Simulation summary

- BaY2S4 in Pnma: DFT (r2SCAN) electron DOS mass 0.61 m_e, density of states effective mass of holes mdh 1.44 m_e, minimum energy separation to the next conduction band for states near the CBM 0.25 eV, smallest principal value of the conduction-band effective mass tensor 0.32 m_e, electron effective mass in the heaviest direction 1.11 m_e, absolute CBM offset between spin channels 0.00 eV
- Nb3B4 in Immm, (001) surface: the study of adsorption in HSE06+D4 (starting from r2SCAN's structures) E_ads(H) from HSE06+D4 -1.12 eV
- Sc11Ir4(311) surface in Fm-3m: DFT (r2SCAN) specific surface energy 1.63 J/m²
- Er2C2Se in C2/c: DFT (r2SCAN) G-modulus 43 GPa, Young's modulus 112 GPa